Calculated properties

Crystal & Space group & Functional & Mean atomic volume [Å3/atom] \\
\hline
HfMgLiH$_5$ & No. 160 & r2SCAN meta-GGA & 9.3 \\
GaAlS3 & Cc & r2SCAN+rVV10 & 21.4 \\